Simulation summary

At the r2SCAN+D3(BJ)-ATM level, the hexagonal VCsI3 (10-10) surface (P63/mmc, No. 194) (13.8 Å slab) (remark: not the ground state) shows a magnetic moment per atom of 0.60 μ_B/atom.
At the HSE06 level, the hexagonal ZnRbP (11-20) surface (P63/mmc, No. 194) (8.1 Å slab) shows a theoretical band gap E_g of 1.95 eV.
At the r2SCAN+SOC level, tetragonal Ga7AlCd6Pt2Sr4 (I-42m, No. 121) shows a theoretical band gap E_g of 0.00 eV.
At the r²SCAN level, C substituting for B in Mn2B (I4/mcm) (1 in 8) shows an a of 5.003 Å, a c of 4.085 Å, a doped-site bond distance d_avg, averaged over the 10 nearest neighbours of 2.122 Å and a per-atom volume change ΔV/V_0 of -0.431 %.
At the EAM (force field) level, hexagonal Al2Ag3Au3 (P-62m, No. 189) shows an incompressibility of 98 GPa.
At the r²SCAN level, Al substituting for Sn (site 6 of 8) in Au5Cu3Sn8 (P3m1) (1 in 24) shows an energy of substitution of -0.10 eV.
At the N12-SX level, In5AlAs6 (P31m) shows a theoretical band gap E_g of 0.91 eV.
At the M06-HF level, Sc2PbZrO6 (R3) shows a theoretical largest eigenvalue gap in the neighborhood of the Fermi level of 10.73 eV and a theoretical highest occupied to lowest unoccupied eigenvalue gap of 10.73 eV.
According to optPBE-vdW, Cd substituting for Mg in Mg2Pt6B (Fm-3m) (1 in 8) has a density of states within about 0.4 eV of the Fermi energy of 0.498 states/eV per atom.
At the PET-OMat-S (machine-learned potential) level, monoclinic Nb2Ti2C3 (C2/m, No. 12) shows a mean atomic volume of 12.1 Å^3/atom.
According to WC, the cubic Fe3Ge (111) surface (Pm-3m, No. 221) (8.3 Å slab) (remark: doubtful: it includes the strain energy of another functional's geometry) has a γ_surf of 1.83 J m-2.
At the r²SCAN level, Co4PtNi2 (Cm) shows a density of states within about 0.4 eV of the Fermi energy of 0.989 states/eV per atom, a spin polarisation in the vicinity of the Fermi level of -71.46 % and a maximum site-projected spin moment of 1.984 Bohr magnetons.